SSe2Te2Zn5 (P1) (P1 chemical order, 61% hetero-pairs) was studied in DFT (r2SCAN), where its energy relative to the P1 ordering with 67% unlike pairs equals 0.107 meV per atom.
Within GAM, S2Se2Te2Zr3 (P1) (P1 chemical order, 53% hetero-pairs) (remark: doubtful: it includes the strain energy of another functional's geometry) is found to have an energy relative to the P1 ordering with 67% unlike pairs of 0.413 meV per atom.
Ag2Al2S2SeTe (P1) (P1 chemical order, 50% hetero-pairs) was studied in DFT (PBEsol), where its energy relative to the P1 ordering with 67% unlike pairs equals 145.9 meV per atom.
AgCuGa2SeTe3 (Pc) was studied in DFT (r2SCAN), where its energy relative to the P1 ordering with 67% unlike pairs equals 30.03 meV per atom.